First-principles data

Sr3Ba3Sb2N2 (P6_3/mmc) by r2SCAN+rVV10 (remark: has imaginary modes; without LO-TO splitting) → highest zone-center phonon 420 cm⁻¹
Sr2RhIrO8 (P-1) by DFT (r2SCAN) (remark: may be too low, without LO-TO splitting) → highest phonon frequency 802 cm-1
ZnLi2GeS4 (Pc), temperature: 600 K by DFT (r2SCAN) → frequency below which heat is carried in 100 nm grains (50%) 53 cm-1, frequency below which heat is carried in 100 nm grains (90%) 107 cm-1
MoCa3O6 (C2/m), conduction electrons by r2SCAN + spin-orbit coupling → highest power factor over relaxation time (300 K) 12 ×10¹⁰ W/(m K² s), highest power factor over relaxation time (600 K) 30 ×10¹⁰ W/(m K² s), highest power factor over relaxation time (900 K) 39 ×10¹⁰ W/(m K² s)
SnSi2As4 (P-42m), at 600 K by DFT (r2SCAN) → lattice thermal conductivity 5.7 W/(m K), isotopically pure lattice thermal conductivity 5.8 W/(m K), lattice thermal conductivity in 100 nm grains 3.7 W/(m K), lattice thermal diffusivity 3.4 mm²/s, isochoric heat capacity 1.69 MJ/(m³ K), heat capacity weighted anharmonic linewidth percent of frequency 1.3
NbMg2LaN4 (Pmn2_1), temperature: 600 K by DFT (r2SCAN) → lattice thermal conductivity 4.2 W/(m K), isotopically pure lattice thermal conductivity 4.2 W/(m K), lattice thermal conductivity in 100 nm grains 2.8 W/(m K), lattice thermal diffusivity 1.6 mm²/s, isochoric heat capacity 2.55 MJ/(m³ K), heat capacity weighted anharmonic linewidth percent of frequency 2.7
YMoN3 (P21/m) by DFT (r2SCAN) → electron Frohlich coupling 1.18, electron polaron binding 89 meV, electron polaron mass 1.2 m_e, hole Frohlich coupling 1.24, hole polaron binding 93 meV, mean longitudinal polar phonon 74 meV
Cd2SeS (P3m1), free holes by r2SCAN + spin-orbit coupling → Seebeck coefficient at 600 K (doping 1e+18 per cm³) 594 μV/K, Seebeck coefficient at 600 K (doping 1e+19 per cm³) 398 μV/K, Seebeck coefficient at 600 K (doping 1e+20 per cm³) 222 μV/K, Seebeck coefficient at 600 K (doping 1e+21 per cm³) 93 μV/K